Task: estimate the PBEsol+DMFT result for hexagonal Al3Co2W3 (P-62m, hexagonal).
Answer: largest lasting moment of a d shell in the paramagnet 0.149 μB, largest instantaneous moment of a d shell 1.460 μB and mass enhancement of the quasiparticles 1.129

Q: What does PBEsol+DMFT give for tetragonal AuNiP (P4/nmm, tetragonal) (in the unit cell of RhNiP)?
A: The largest lasting moment of a d shell in the paramagnet is 0.047 μB, the largest instantaneous moment of a d shell is 0.948 μB and the mass enhancement of the quasiparticles is 1.101.

Q: What does PBEsol+DMFT give for tetragonal Fe2Hf3Ni (I4/mmm, tetragonal)?
A: The largest lasting moment of a d shell in the paramagnet is 0.256 μB, the largest instantaneous moment of a d shell is 1.684 μB and the mass enhancement of the quasiparticles is 1.288.

Q: What does PBEsol+DMFT give for tetragonal Ir8Ru (I4/mmm, tetragonal) (-3% uniaxial strain parallel to [100])?
A: The largest lasting moment of a d shell in the paramagnet is 0.090 μB, the largest instantaneous moment of a d shell is 1.564 μB and the mass enhancement of the quasiparticles is 1.026.

Task: estimate the PBEsol+DMFT result for tetragonal CoRh5 (P4/mmm, tetragonal) (-2% uniaxial strain parallel to [001]).
Answer: largest lasting moment of a d shell in the paramagnet 0.924 μB, largest instantaneous moment of a d shell 1.726 μB and mass enhancement of the quasiparticles 1.660

Q: What does PBEsol+DMFT give for trigonal Ni2Pt (P-3m1, trigonal) (in the unit cell of CoNi2)?
A: The largest lasting moment of a d shell in the paramagnet is 0.263 μB, the largest instantaneous moment of a d shell is 1.017 μB and the mass enhancement of the quasiparticles is 1.785.

Task: estimate the PBEsol+DMFT result for Co3Ag4Cu (P2/m).
Answer: largest lasting moment of a d shell in the paramagnet 1.526 μB, largest instantaneous moment of a d shell 1.812 μB and mass enhancement of the quasiparticles 6.319

Task: estimate the PBEsol+DMFT result for cubic Co5NiSe8 (F-43m, cubic).
Answer: largest lasting moment of a d shell in the paramagnet 0.505 μB, largest instantaneous moment of a d shell 1.567 μB and mass enhancement of the quasiparticles 1.468

Task: estimate the PBEsol+DMFT result for tetragonal Co4Hf5Mo (P4/mmm, tetragonal).
Answer: largest lasting moment of a d shell in the paramagnet 0.516 μB, largest instantaneous moment of a d shell 1.747 μB and mass enhancement of the quasiparticles 1.635

Q: What does PBEsol+DMFT give for hexagonal CuNi5 (P-6m2, hexagonal) ((0001) in-plane biaxial strain of -1.5%)?
A: The largest lasting moment of a d shell in the paramagnet is 0.321 μB, the largest instantaneous moment of a d shell is 1.037 μB and the mass enhancement of the quasiparticles is 2.218.

Task: estimate the PBEsol+DMFT result for hexagonal Co3Ni (P-6m2, hexagonal).
Answer: largest lasting moment of a d shell in the paramagnet 0.743 μB, largest instantaneous moment of a d shell 1.603 μB and mass enhancement of the quasiparticles 2.077

Task: estimate the PBEsol+DMFT result for rhombohedral Al2NiRu4W (R-3m, rhombohedral).
Answer: largest lasting moment of a d shell in the paramagnet 0.231 μB, largest instantaneous moment of a d shell 1.469 μB and mass enhancement of the quasiparticles 1.348

Task: estimate the PBEsol+DMFT result for monoclinic F3OPd (C2/m, monoclinic) (remark: doubtful: the run may have ended in a false, metastable or unconverged electronic or spin state).
Answer: largest lasting moment of a d shell in the paramagnet 1.707 μB and largest instantaneous moment of a d shell 1.785 μB

Task: estimate the PBEsol+DMFT result for hexagonal InPd3Sn2 (P-6m2, hexagonal).
Answer: largest lasting moment of a d shell in the paramagnet 0.022 μB, largest instantaneous moment of a d shell 0.685 μB and mass enhancement of the quasiparticles 1.012

Task: estimate the PBEsol+DMFT result for monoclinic CrN2Nb (Cm, monoclinic).
Answer: largest lasting moment of a d shell in the paramagnet 2.593 μB and largest instantaneous moment of a d shell 2.873 μB

Q: What does PBEsol+DMFT give for tetragonal MnAl (manganese aluminum) (P4/mmm, tetragonal)?
A: The largest lasting moment of a d shell in the paramagnet is 2.279 μB and the largest instantaneous moment of a d shell is 2.769 μB.